DFT results

We ran r²SCAN on InSnO$_{2}$ in C2/m and found that its DOS near E$_{F}$ (about ±0.4 eV) is 0.124 states/eV per atom, its shear modulus (VRH average) is 48.88 GPa, its VRH-averaged elastic modulus E is 129.2 GPa, its Poisson's ratio ν$_{H}$ in the Hill approximation is 0.322, its isotropic aggregate V$_{P}$ is 5.161 km s⁻¹ and its speed of sound (shear waves, polycrystal) is 2.644 km s⁻¹.
We ran r²SCAN on the $\mathrm{W_{Cu}}$[0] defect in W$_{2}$CoPt$_{4}$Cu in P4/mmm (32-atom cell, from the pure elements) and found that its energy of formation is -1.52 eV.
When the $\mathrm{Cu_{i}}$[0] defect in Ag$_{7}$Cu$_{2}$ in R-3 (36-atom cell, Cu-rich) is calculated with SOGGA11 (remark: doubtful: it includes the strain energy of another functional's geometry), the energy of formation is 2.23 eV.
When NbMo$_{3}$Se$_{4}$Te$_{4}$ in P3m1 is calculated with r2SCAN+rVV10, the unit cell dimension a is 3.459 Å and the cell length c is 27.13 Å.